Calculated properties

Task: estimate the HSE06 on r²SCAN geometries result for an O atom (bonded to 1 Ga and 3 Zn; 2.70 Å from the defect) at an O vacancy (charge 0; the missing O was bonded to 1 In, 1 Ga and 2 Zn; nearest metals Ga at 1.6 Å, Zn at 1.7 Å, In at 2.4 Å, Zn at 2.6 Å and Zn at 3.3 Å) in amorphous mixed oxide of indium, gallium and zinc in the atomic proportions 1:1:4 (remark: such values missed their lab check; a learned potential made the glass).
Answer: ¹⁷O quadrupolar coupling constant C_Q -1.84 MHz

Q: What does HSE06 on r²SCAN geometries give for an O atom (neighbours Ga at 1.79 Å (which has 4 O), In at 2.09 Å (5 O), In at 2.13 Å (5 O); 2.31 Å from the defect) at an O vacancy holding one H (charge +1; as H on metal; the missing O was bonded to 2 In, 1 Ga and 1 Zn; nearest metals Zn at 1.9 Å, In at 2.2 Å, Ga at 2.4 Å, In at 2.6 Å and Zn at 3.1 Å) in amorphous mixed oxide of indium, gallium and zinc in the atomic proportions 2:1:2 (remark: such values missed their lab check; a learned potential made the glass)?
A: The ¹⁷O quadrupolar coupling constant C_Q is 4.97 MHz and the quadrupolar asymmetry is 0.47.

Q: What does LAK on r²SCAN geometries give for an O atom (bonded to 2 In and 1 Ga; 3.09 Å from the defect) at an O vacancy holding two H (charge +2; as one H on metal and a hydroxyl; the missing O was bonded to 2 In, 1 Ga and 1 Zn; nearest metals Ga at 1.7 Å, Zn at 2.2 Å, In at 2.3 Å, In at 2.3 Å and In at 3.7 Å) in amorphous InGaZnO4 (cooled at 270 K/ps) (remark: such values missed their lab check; a learned potential made the glass)?
A: The ¹⁷O quadrupolar coupling constant C_Q is 3.89 MHz.

Q: What does LAK on r²SCAN geometries give for an O atom (of a hydroxyl; neighbours Zn at 1.99 Å (which has 4 O), In at 2.28 Å (6 O), In at 2.38 Å (4 O); H at 0.975 Å; 0.97 Å from the defect) at interstitial H (charge -1; as a hydroxyl; nearest metals Zn at 2.4 Å, In at 2.6 Å, In at 2.8 Å, In at 2.9 Å and In at 3.1 Å) in amorphous mixed oxide of indium, gallium and zinc in the atomic proportions 5:1:6 (remark: such values missed their lab check; a learned potential made the glass; metals trap two of the electrons, and in HSE06 such forms are almost never as stable as charge +1; includes a lasting rearrangement of the glass)?
A: The ¹⁷O quadrupolar coupling constant C_Q is -5.78 MHz and the quadrupolar asymmetry is 0.49.

Task: estimate the LAK on r²SCAN geometries result for an O atom (bonded to 3 Ga; 3.27 Å from the defect) at an O vacancy holding one H (charge -1; as H on metal; the missing O was bonded to 2 Ga and 1 Zn; nearest metals Ga at 1.4 Å, Zn at 1.5 Å, Ga at 2.1 Å, Zn at 3.1 Å and Ga at 3.3 Å) in amorphous gallium zinc oxide with an atomic Ga:Zn ratio of 2:1 (remark: such values missed their lab check; a learned potential made the glass; metals trap two of the electrons, and in HSE06 such forms are almost never as stable as charge +1).
Answer: ¹⁷O quadrupolar coupling constant C_Q 5.27 MHz

Task: estimate the HSE06 on r²SCAN geometries result for an O atom (bonded to 1 In, 1 Ga and 2 Zn; 2.41 Å from the defect) at an O vacancy holding one H (charge -1; as H on metal; the missing O was bonded to 2 In, 1 Ga and 1 Zn; nearest metals In at 2.0 Å, Zn at 2.0 Å, Ga at 2.5 Å, In at 2.6 Å and Zn at 3.1 Å) in amorphous mixed oxide of indium, gallium and zinc in the atomic proportions 1:3:6 (remark: such values missed their lab check; a learned potential made the glass; the structure isn't a minimum in HSE06; metals trap two of the electrons, and in HSE06 such forms are almost never as stable as charge +1; includes a lasting rearrangement of the glass).
Answer: ¹⁷O quadrupolar coupling constant C_Q -3.02 MHz

Task: estimate the LAK on r²SCAN geometries result for an O atom (bonded to 1 In and 2 Ga; 3.29 Å from the defect) at interstitial H (charge -1; as H on metal; nearest metals In at 1.8 Å, In at 2.1 Å, Zn at 2.6 Å, Ga at 3.1 Å and In at 3.2 Å) in amorphous mixed oxide of indium, gallium and zinc in the atomic proportions 3:1:2 (remark: such values missed their lab check; a learned potential made the glass; usually not the lowest form at this charge).
Answer: ¹⁷O quadrupolar coupling constant C_Q 5.08 MHz

Task: estimate the r²SCAN result for an O atom (bonded to 1 In, 1 Ga and 2 Zn; 3.48 Å from the defect) at interstitial H (charge +1; as a hydroxyl; nearest metals In at 2.5 Å, In at 2.7 Å, Zn at 2.8 Å, In at 2.9 Å and In at 3.0 Å) in amorphous mixed oxide of indium, gallium and zinc in the atomic proportions 5:1:3 (remark: such values missed their lab check; a learned potential made the glass; the sign means little, as η is near 1).
Answer: ¹⁷O quadrupolar coupling constant C_Q 2.07 MHz and quadrupolar asymmetry 0.97

Q: What does HSE06 on r²SCAN geometries give for an O atom (bonded to 1 In, 1 Ga and 2 Zn; 3.18 Å from the defect) at interstitial H (charge -1; as a hydroxyl; nearest metals Ga at 2.4 Å, Zn at 2.5 Å, Zn at 2.5 Å, In at 2.6 Å and Ga at 2.8 Å) in amorphous mixed oxide of indium, gallium and zinc in the atomic proportions 1:2:1 (remark: such values missed their lab check; a learned potential made the glass; metals trap two of the electrons, and in HSE06 such forms are almost never as stable as charge +1)?
A: The ¹⁷O quadrupolar coupling constant C_Q is -1.82 MHz.

Task: estimate the r²SCAN result for an O atom (bonded to 3 In and 1 Zn; 3.03 Å from the defect) (the lower in coupling of 2 such) at interstitial H (charge -1; as H on metal; nearest metals Zn at 1.7 Å, In at 1.8 Å, Zn at 3.0 Å, In at 3.2 Å and In at 3.3 Å) in amorphous indium zinc oxide with an atomic In:Zn ratio of 2:1 (remark: such values missed their lab check; a learned potential made the glass; usually not the lowest form at this charge).
Answer: ¹⁷O quadrupolar coupling constant C_Q 2.72 MHz and quadrupolar asymmetry 0.87

Q: What does r²SCAN give for an O atom (bonded to 3 Ga; 2.41 Å from the defect) at interstitial H (charge -1; as H on metal; nearest metals Ga at 1.5 Å, Ga at 2.3 Å, Ga at 3.0 Å, Ga at 3.4 Å and Ga at 3.5 Å) in am-Ga2O3 (remark: such values missed their lab check; a learned potential made the glass; usually not the lowest form at this charge; includes a lasting rearrangement of the glass)?
A: The ¹⁷O quadrupolar coupling constant C_Q is 6.60 MHz and the quadrupolar asymmetry is 0.82.

Q: What does r²SCAN give for an O atom (bonded to 2 In and 2 Zn; 3.78 Å from the defect) at an O vacancy holding two H (charge +2; as one H on metal and a hydroxyl; the missing O was bonded to 1 In and 3 Zn; nearest metals Zn at 2.0 Å, Zn at 2.0 Å, In at 2.1 Å, Zn at 2.4 Å and Zn at 3.6 Å) in amorphous mixed oxide of indium, gallium and zinc in the atomic proportions 1:1:2 (remark: such values missed their lab check; a learned potential made the glass)?
A: The ¹⁷O quadrupolar coupling constant C_Q is 1.85 MHz and the quadrupolar asymmetry is 0.89.

Task: estimate the HSE06 on r²SCAN geometries result for an O atom (bonded to 1 In, 1 Ga and 1 Zn; 3.05 Å from the defect) at an O vacancy holding one H (charge -1; as H on metal; the missing O was bonded to 2 In and 2 Zn; nearest metals Zn at 1.8 Å, Zn at 1.9 Å, In at 2.1 Å, In at 2.5 Å and Zn at 3.6 Å) in amorphous mixed oxide of indium, gallium and zinc in the atomic proportions 4:2:3 (remark: such values missed their lab check; a learned potential made the glass; it may ionize in a larger cell; metals trap two of the electrons, and in HSE06 such forms are almost never as stable as charge +1).
Answer: ¹⁷O quadrupolar coupling constant C_Q 4.74 MHz

Task: estimate the LAK on r²SCAN geometries result for an O atom (bonded to 3 In and 1 Zn at 2.05 to 2.23 Å) in amorphous mixed oxide of indium, gallium and zinc in the atomic proportions 2:1:1 (quenched sample no. 7, free of defects) (remark: such values missed their lab check; a learned potential made the glass).
Answer: ¹⁷O quadrupolar coupling constant C_Q 2.76 MHz

Q: What does r²SCAN give for an O atom (bonded to 2 In and 2 Zn; 2.71 Å from the defect) at interstitial H (charge -1; as H on metal; nearest metals In at 2.0 Å, In at 2.1 Å, Zn at 2.4 Å, Zn at 2.6 Å and Zn at 2.7 Å) in amorphous indium zinc oxide with an atomic In:Zn ratio of 1:3 (remark: such values missed their lab check; a learned potential made the glass; usually not the lowest form at this charge)?
A: The ¹⁷O quadrupolar coupling constant C_Q is -1.35 MHz and the quadrupolar asymmetry is 0.65.

Q: What does r²SCAN with semicore states give for an O atom (bonded to 2 In, 1 Ga and 1 Zn at 1.93 to 2.30 Å) in amorphous mixed oxide of indium, gallium and zinc in the atomic proportions 2:2:1 (quenched sample no. 6, free of defects) (remark: such values missed their lab check; a learned potential made the glass)?
A: The ¹⁷O quadrupolar coupling constant C_Q is 2.12 MHz.

Task: estimate the LAK on r²SCAN geometries result for an O atom (bonded to 1 In and 2 Ga; 3.56 Å from the defect) at interstitial H (charge -1; as a hydroxyl; nearest metals In at 2.4 Å, In at 2.7 Å, In at 2.7 Å, In at 2.8 Å and In at 3.0 Å) in amorphous In-Ga oxide (In:Ga = 1:2) (remark: such values missed their lab check; a learned potential made the glass; it may ionize in a larger cell; metals trap two of the electrons, and in HSE06 such forms are almost never as stable as charge +1; includes a lasting rearrangement of the glass).
Answer: ¹⁷O quadrupolar coupling constant C_Q 5.04 MHz

Task: estimate the LAK on r²SCAN geometries result for an O atom (bonded to 3 In and 1 Ga at 1.84 to 2.41 Å) in amorphous mixed oxide of indium, gallium and zinc in the atomic proportions 1:3:2 (quenched sample no. 3, free of defects) (remark: such values missed their lab check; a learned potential made the glass).
Answer: ¹⁷O quadrupolar coupling constant C_Q -2.53 MHz

Task: estimate the LAK on r²SCAN geometries result for an O atom (bonded to 3 Ga; 2.45 Å from the defect) at an O vacancy (charge 0; the missing O was bonded to 2 In and 2 Ga; nearest metals In at 2.0 Å, In at 2.0 Å, Ga at 2.1 Å, Ga at 2.5 Å and Ga at 3.1 Å) in amorphous indium gallium oxide with an atomic In:Ga ratio of 1:5 (remark: such values missed their lab check; a learned potential made the glass).
Answer: ¹⁷O quadrupolar coupling constant C_Q 6.07 MHz

Q: What does LAK on r²SCAN geometries give for an O atom (bonded to 4 In at 2.11 to 2.18 Å) in amorphous In2O3 (defect-free, quenched sample 1) (remark: such values missed their lab check; a learned potential made the glass)?
A: The ¹⁷O quadrupolar coupling constant C_Q is 2.73 MHz.